At the GGA-PBEsol level, the jump of one solute Pt atom into a neighboring Al vacancy in Al (Fm-3m) (2.83 Å jump with fractional vector 0, 0.5, 0.5) (remark: not checked against measurements) shows an energy barrier Eb of 0.97 eV.
At the r²SCAN level, the migration of a substitutional Pt impurity atom into a neighboring V_Ru in ruthenium metal (Ru) (P6₃/mmc) (2.7 Å jump with fractional vector 1, 1, 0) (remark: not checked against measurements) shows an energy barrier Eb of 2.21 eV.
At the r²SCAN level, the hop of a host Al atom into an adjacent Al vacancy in zirconium trialuminide (Al₃Zr) (I4/mmm) (2.83 Å jump with fractional vector -0.5, -0.5, 0, from the 4c Al site to an equivalent one, D023 structure) (remark: not checked against measurements) shows an energy barrier Eb of 0.86 eV.
At the RPBE level, the jump of one solute Co atom into a neighboring Cu vacancy in Cu (Fm-3m) (2.53 Å jump with fractional vector 0, 0.5, 0.5) (remark: not checked against measurements; the saddle point is unconfirmed) shows an energy barrier Eb of 0.73 eV.
At the GGA-PBEsol level, the hop of a host Lu atom into an adjacent Lu vacancy in lutetium monosilicide (LuSi) (Cmcm) (3.43 Å jump with fractional vector 0, -0.28, -0.5) (remark: not checked against measurements) shows an energy barrier Eb of 2.98 eV.
At the GGA-PBEsol level, the hop of a host W atom into an adjacent W vacancy in pentatungsten trisilicide (W₅Si₃) (I4/mcm) (2.87 Å jump with fractional vector 0.15, 0, -0.5, from the 16k W site to an equivalent one) (remark: not checked against measurements) shows an energy barrier Eb of 3.32 eV.
According to GGA-PBEsol, the hop of a host Si atom into an adjacent Si vacancy in iridium monosilicide (IrSi) (Pnma) (3.61 Å jump with fractional vector 0.14, -0.5, -0.5) (remark: not checked against measurements; the crystal distorts easily, so it may depend on the cell; may depend on the cell's size) has an energy barrier Eb of 1.64 eV.
At the RPBE level, the migration of a substitutional Co impurity atom into a neighboring V_Ta in tantalum metal (Ta) (Im-3m) (2.86 Å jump with fractional vector 0.5, 0.5, 0.5) (remark: not checked against measurements) shows an energy barrier Eb of 0.93 eV.
At the r²SCAN level, the migration of a substitutional Ag impurity atom into a neighboring V_Nb in niobium metal (Nb) (Im-3m) (2.86 Å jump with fractional vector 0.5, 0.5, 0.5) (remark: not checked against measurements) shows an energy barrier Eb of 0.95 eV.
At the GGA-PBEsol level, the jump of one host Li atom into a neighboring Li vacancy in Al3Li (Pm-3m) (4 Å jump with fractional vector 1, 0, 0) (remark: not checked against measurements) shows an energy barrier Eb of 2.15 eV.
According to RPBE, the jump of one host Pd atom into a neighboring Pd vacancy in Pd2Si (P-62m) (2.82 Å jump with fractional vector -0.34, 0, 0.5, from the 3f Pd site to the 3g Pd site) (remark: not checked against measurements; the crystal distorts easily, so it may depend on the cell) has an energy barrier Eb of 0.70 eV and a migration energy of the reverse jump, Em,rev of 0.68 eV.
According to RPBE, the migration of a substitutional Ti impurity atom into a neighboring V_Rh in rhodium metal (Rh) (Fm-3m) (2.69 Å jump with fractional vector 0, 0.5, 0.5) (remark: not checked against measurements) has an energy barrier Eb of 1.03 eV.
According to r²SCAN, the hop of a host Si atom into an adjacent Si vacancy in platinum silicide (PtSi) (Pnma) (3.41 Å jump with fractional vector -0.5, 0, 0.33) (remark: not checked against measurements; the crystal distorts easily, so it may depend on the cell) has an energy barrier Eb of 1.67 eV.